[r²SCAN ΔSCF on r²SCAN+rVV10 geometries] pristine Pt(111), surface Pt atom (bonded to 9 Pt, and to Ru of the adsorbate; level with the adsorbate-free surface's top heavy atom) beside the adsorbed product of the step Ru(dmbd)(CO)3 → Ru(dmbd)(CO)2* + CO* (dmbd = 2,3-dimethylbutadiene), coverage 0.94 per nm² (remark: its lab check passed, but had no case like this; the program warned about the relaxation's electronic state; the product may have lower forms): Pt 4f7/2 BE (vs. EF, one-point calibration to experiment) = 71.15 eV, Pt 4f7/2 core-level shift with respect to the substrate line = 0.09 eV, Pt 4f7/2 BE shift from the substrate line (initial-state part only) = -0.08 eV, screening component of the substrate-referenced platinum 4f7/2 binding-energy shift = 0.17 eV